Computed values

We ran r²SCAN on AsIn₅P₄ in #82 and found that its lattice constant a is 9.399 Å and its unit-cell edge length c is 5.945 Å. We ran PBEsol+DMFT on a sheet of Ni5AsTe2 and found that its maximum PM-phase persistent d-shell moment is 0.105 μ_B and its instantaneous d-shell moment (maximum over sites) is 0.995 μ_B. We ran HSE06 on a (101) slab of In₄Sc₅Zr in #123 (9.7 Å film) and found that its D(E) averaged from about 0.2 eV below to about 0.2 eV above E_F is 0.602 states/eV per atom. When a (110) slab of L21 Co₂GaV (4.0 Å film) is calculated with PBEsol, the mean nearest-neighbour distance is 2.283 Å, the height difference between the highest and lowest nuclei in the film is 2.499 Å and the separation of the closest pair of atoms is 2.215 Å. We ran HSE06 on a (010) slab of BiMoO₄ in #30 (8.1 Å film) and found that its largest local magnetic moment (spin contribution) is 2.445 μ_B. We ran r²SCANh on a neutral vacant aluminum site (site 3 of 3) in Al₄BGa₃N₈ in #8 (32-atom cell) (remark: doubtful: the cell, or its vacuum, may be too small for this result) and found that its computed maximum gap around the Fermi energy is 2.260 eV, its computed highest occupied to lowest unoccupied eigenvalue gap is 1.324 eV, its net spin magnetic moment per cell is 1 μ_B and its largest local magnetic moment (spin contribution) is 0.454 μ_B. We ran r²SCAN on a (101) slab of Fe₃PdPt₂ in #123 (10.4 Å film) (remark: doubtful: it includes the strain energy of another functional's geometry) and found that its E_surf is 2.10 J m⁻². When Hf₃Se₈Ti in #10 is calculated with rVV10 (remark: doubtful: the gap is so narrow that the bands may be crossed or inverted), the computed direct band gap is 0.159 eV. We ran PBEsol on I substituting for Se in Hf6PtSe2 in P31m (1 in 12) and found that its substitution energy E_sub is 2.21 eV. We ran PBEsol on a (100) film of Sc5HfN4 (about 13 Å thick (on the ordered crystal's own axes)) and found that its D(E) averaged from about 0.2 eV below to about 0.2 eV above E_F is 0.472 states/eV per atom. When a silver dopant on a titanium site (site 1 of 2) in Ni3Ti-type Pt₃Ti (1 in 8) is calculated with HISS, the D(E) averaged from about 0.4 eV below to about 0.4 eV above E_F is 0.384 states/eV per atom. When a two-dimensional structure of AsGaSiTe in #156 (1 layer) is calculated with r²SCAN+D4 (remark: doubtful), the electron affinity χ is 4.09 eV. We ran PBEsol on Al₃Ca₃Sn₂Zn in #189 and found that its B_0 is 55 GPa. When a neutral vacant vanadium site in Br₂IV in #63 (32-atom cell) is calculated with r²SCAN+D3(BJ), the mean outward displacement of first-shell atoms from the defect site is 0.046 Å and the maximum host-atom displacement Δr_max is 0.336 Å. We ran r²SCAN on CoN₃Ra in #12 and found that its separation of the closest pair of atoms is 1.170 Å. We ran WC on a (100) slab of As₂BaCrCu in #119 (6.1 Å film) (remark: doubtful: the cells may differ in a second way, such as a distortion that only some of them made, so their differences needn't come from the stated change) and found that its spin polarization around the Fermi energy is 78.54 %. When a two-dimensional structure of TaTe₈Zr₃ in #166 (1 layer) is calculated with r²SCAN+D3(BJ) (remark: doubtful), the vacuum work function is 4.72 eV. When a niobium dopant on a zirconium site (site 2 of 2) in HfN₅Zr₄ in #139 (12.5% Nb) is calculated with LDA, the D(E) averaged from about 0.4 eV below to about 0.4 eV above E_F is 0.344 states/eV per atom. We ran PBEsol on CdZn3Te4 in Cm and found that its computed energy gap is 0.96 eV. We ran N12 on a (101) slab of La₂O₅Te₂Zr₂ in #139 (4.1 Å film) and found that its electron affinity χ is 3.15 eV. When a (010) slab of Ni₅Si in #65 (20.4 Å film) is calculated with HSE06 (remark: doubtful: it includes the strain energy of another functional's geometry), the E_surf is 2.48 J m⁻². We ran vdW-DF-cx on ZrTaC2 in P3m1 and found that its D(E) averaged from about 0.4 eV below to about 0.4 eV above E_F is 0.270 states/eV per atom. We ran PBEsol on Mg2ZrRh in P4mm and found that its computed energy gap is 0.00 eV. We ran PET-OMAD-S (machine-learned potential) on Ge₂LaPdSi in #107 and found that its average volume per atom is 19.0 Å^3/atom. We ran PBEsol on a rhodium dopant on a cobalt site (site 5 of 5) in Ag₂Co₅Ni₃ in #156 (6.67% Rh) and found that its D(E) averaged from about 0.4 eV below to about 0.4 eV above E_F is 1.053 states/eV per atom, its spin polarization around the Fermi energy is -59.42 %, its net spin magnetic moment per cell is 29.57 μ_B and its largest local magnetic moment (spin contribution) is 1.742 μ_B. We ran AM05 on HfN₄TaTi₂ in #156 and found that its D(E) averaged from about 0.4 eV below to about 0.4 eV above E_F is 0.369 states/eV per atom. When a neutral vacant tellurium site (next to 1 Cd and 5 Sn) in CdSn₄Te₅ in #139 (50-atom cell) is calculated with WC, the D(E) averaged from about 0.4 eV below to about 0.4 eV above E_F is 0.193 states/eV per atom. We ran WC on a (100) slab of ClHK₂O in #11 (12.1 Å film) and found that its computed energy gap is 3.78 eV. We ran r²SCAN on a (010) slab of CuLa₃Pt in #12 (4.0 Å film) and found that its E_surf is 0.90 J m⁻². We ran PBEsol on a neutral rubidium self-interstitial in CaCl₆RbV in #149 (27-atom cell) and found that its net spin magnetic moment per cell is 7 μ_B and its largest local magnetic moment (spin contribution) is 2.100 μ_B. We ran r²SCAN on Ge₃Hf₂SiTa₆ in #5 and found that its D(E) averaged from about 0.4 eV below to about 0.4 eV above E_F is 0.526 states/eV per atom and its mixing energy relative to HfTa₃Si₂ and HfTa₃Ge₂ in the Fmm2 structure is 0.702 meV per atom. We ran r²SCAN on a slab model of the (001) surface of AlPd₂ (about 15 Å thick, with Ag for the outermost Pd) (remark: doubtful) and found that its D(E) averaged from about 0.2 eV below to about 0.2 eV above E_F is 0.345 states/eV per atom.